Calculated properties

Calculations on O adatom on clean Ni(100) (adsorbate loading of 1.04 per nm²) with RPBE yield a min. d(O–Ni), adsorbate O to surface Ni of 1.97 Å.